r2SCAN+rVV10 gives C54-TiSi₂(001), restructured from the clean surface, after adsorbing 11.5 O per nm² (1.57 nm² cell) (remark: a rebuilt layer, which a real surface needn't reach; from a provisional projection; r2SCAN+rVV10's magnetism here may be an artefact) a mean ICOHP of the intact back bonds to Si, Ti before the modification (surface Si bonded to 1 O of the added atoms) of -2.51 eV and a mean ICOHP of the intact back bonds to Si, Ti after the modification (surface Si bonded to 1 O of the added atoms) of -2.38 eV.